Simulation summary

Zr2Ir2BiSb (space group Pm)
functional: HSE
theoretical least direct gap: 1.58 eV
theoretical band gap with spin-orbit coupling: 1.43 eV
theoretical least direct gap with spin-orbit coupling: 1.43 eV

tetragonal N2SiSr (space group I-42d)
functional: r2SCAN shifted to the HSE06 gap
refractive index at 589 nm (across c): 2.18
refractive index at 589 nm (along c): 2.12

Nb2Ni2Au (space group P4/mbm)
functional: r²SCAN
colour CIELAB (L*): 79
colour CIELAB (a*): -4
colour CIELAB (b*): -2
colour CIELAB (C*): 4

monoclinic CuGaLaO5Sr (space group Cc)
functional: r2SCAN+U
largest spin moment within a sphere: 0.60 μB
mean spin splitting in the top 1 eV of filled states: 0.009 eV
mean spin splitting in the bottom 1 eV of empty states: 0.001 eV
best other order less best altermagnet: 0.1 meV per magnetic atom

monoclinic Au3Ga3Pd (space group C2/m)
functional: r²SCAN
volume: 18.3 Å³ per atom

CsNaThBr6 (space group P-31c)
functional: r2SCAN+rVV10
volume: 41.4 Å³ per atom

tetragonal FeIn3Rh4 (space group P4/mmm)
functional: r²SCAN
resistivity times mean free path along worst axis: 36.1 ×10⁻¹⁶ Ω m²

orthorhombic BeHV (space group Cmcm)
functional: r²SCAN
volume: 7.6 Å³ per atom